1. CH3NCH2 adsorbed on Si-terminated Mo3Si(110) precovered with 17.7 Si per nm², 1.35 nm² cell: rev-vdW-DF2 (remark: the search may have missed a lower arrangement of the layer) shortest bond from adsorbate C to surface Si 1.94 Å, shortest bond from adsorbate N to surface Si 1.71 Å, longest C-H bond length within the adsorbate 1.11 Å, C-N bond length within the adsorbate 1.46 Å
2. CH3CHCCHCCHCH adsorbed on CoSi2(110) exposing both Co and Si atoms: rev-vdW-DF2 shortest bond from adsorbate C to surface Si 1.88 Å, shortest bond from adsorbate C to surface Co 2.06 Å, longest C-C bond length within the adsorbate 1.51 Å